At the DFT (r2SCAN) level, B-site Mg (Mg_{B}) in cubic BAs (remark: this charge state isn't settled) shows a distance between Mg and its nearest neighbor As in the 0 charge state of 2.30 Å and an off-centre displacement of the Mg atom at charge 0 of 0.04 Å.